Computed values

[rev-vdW-DF2] bare anatase TiO2(101), ordered monolayer of the sulfonic acid C8H18O3S (R-SO3H → RSO3* + H*, R = octyl, H* on a surface anion), 2.58 molecules per nm², 1 per cell (remark: this kind of calculation missed its lab check): z_max(molecules) − z_max(uncoated surface), excluding H atoms = 7.0 Å
[rev-vdW-DF2] bare Cu(111) surface, ordered monolayer of the phosphonic acid C11H26NO3P (R-PO(OH)2 → RPO3H* + ½ H2, R = 11-aminoundecyl), surface density 3.64 molecules per nm², 1 in each cell (remark: this kind of calculation missed its lab check): z_max(molecules) − z_max(uncoated surface), excluding H atoms = 12.2 Å
[rev-vdW-DF2] α-Al₂O₃(0001) (hydroxylated, 15.3 μ-OH/nm²), ordered monolayer of the aminosilane C14H16F17NSi (O-H* + R-SiMe2(NMe2) → O-SiMe2R* + HNMe2, R = 1H,1H,2H,2H-perfluorodecyl), surface density 2.04 molecules per nm², 2 in each cell (remark: this kind of calculation missed its lab check): z_max(molecules) − z_max(uncoated surface), excluding H atoms = 10.9 Å
[rev-vdW-DF2] bare W(110) surface, ordered monolayer of the alkyne C8H6 (R-C≡CH → RCC* + ½ H2, R = phenyl), surface density 4.04 molecules per nm², 2 in each cell (remark: this kind of calculation missed its lab check): z_max(molecules) − z_max(uncoated surface), excluding H atoms = 5.7 Å
[rev-vdW-DF2] bare Ru(0001) surface, ordered monolayer of the phosphonic acid C2H7O3P (R-PO(OH)2 → RPO3H* + ½ H2, R = ethyl), surface density 3.97 molecules per nm², 1 in each cell (remark: this kind of calculation missed its lab check): z_max(molecules) − z_max(uncoated surface), excluding H atoms = 4.9 Å
[rev-vdW-DF2] bare Mo(110) surface, ordered monolayer of the carboxylic acid C11H5F17O2 (R-COOH → RCOO* + ½ H2, R = 1H,1H,2H,2H-perfluorodecyl), surface density 2.86 molecules per nm², 1 in each cell (remark: this kind of calculation missed its lab check; a carboxylate has bent over, and binds through its carbon too): z_max(molecules) − z_max(uncoated surface), excluding H atoms = 12.4 Å
[rev-vdW-DF2] uncoated TiN(100) substrate, ordered monolayer of the alkyne C14H26 (R-C≡CH → RCC* + ½ H2, R = dodecyl), surface density 4.48 molecules per nm², 2 in each cell (remark: this kind of calculation missed its lab check): z_max(molecules) − z_max(uncoated surface), excluding H atoms = 15.4 Å
[rev-vdW-DF2] H/Si(111) (1 ML, on-top sites), ordered monolayer of the alkene C4H8 (Si-H* + R-CH=CH2 → Si-CH2CH2R*, R = ethyl), surface density 5.21 molecules per nm², 2 in each cell (remark: this kind of calculation missed its lab check): z_max(molecules) − z_max(uncoated surface), excluding H atoms = 5.4 Å
[rev-vdW-DF2] bare (1̄11) surface of the monoclinic polymorph of HfO₂, ordered monolayer of the thiol C4H10S (R-SH → RS* + H*, R = butyl, H* on a surface anion), surface density 2.29 molecules per nm², 1 in each cell (remark: this kind of calculation missed its lab check): z_max(molecules) − z_max(uncoated surface), excluding H atoms = 2.9 Å
[rev-vdW-DF2] bare (001) surface of the monoclinic polymorph of WO₃, ordered monolayer of the alcohol C8H18O (R-OH → RO* + H*, R = octyl, H* on a surface anion), surface density 3.69 molecules per nm², 2 in each cell (remark: this kind of calculation missed its lab check; protons moved, so the layer isn't quite the equation's product): z_max(molecules) − z_max(uncoated surface), excluding H atoms = 6.5 Å
[rev-vdW-DF2] hydroxylated α-quartz SiO₂(0001) (9.7 geminal silanols/nm²), ordered monolayer of the silanetriol C4H12O3Si (O-H* + R-Si(OH)3 → O-Si(OH)2R* + H2O, R = butyl), surface density 4.87 molecules per nm², 1 in each cell (remark: this kind of calculation missed its lab check; the silanes aren't cross-linked; includes a rearrangement of the surface): z_max(molecules) − z_max(uncoated surface), excluding H atoms = 7.0 Å
[rev-vdW-DF2] bare Au(111) surface, ordered monolayer of the phosphonic acid C18H39O3P (R-PO(OH)2 → RPO3H* + ½ H2, R = octadecyl), surface density 3.43 molecules per nm², 1 in each cell (remark: this kind of calculation missed its lab check; without the herringbone reconstruction): z_max(molecules) − z_max(uncoated surface), excluding H atoms = 17.2 Å